Computed values

When an O atom (bonded to 3 In and 1 Zn; 3.56 Å from the defect) at an O vacancy (charge 0; the missing O was bonded to 2 In and 1 Zn; nearest metals In at 1.4 Å, In at 2.1 Å, Zn at 2.2 Å, In at 3.2 Å and Zn at 3.3 Å) in amorphous multicomponent oxide with In, Ga and Zn cations in a mole ratio of 5:1:3 is calculated with r2SCAN meta-GGA (remark: such values missed their lab check; a learned potential made the glass), the ¹⁷O quadrupolar coupling constant C_Q is -1.23 MHz and the asymmetry parameter η of the electric field gradient tensor is 0.20.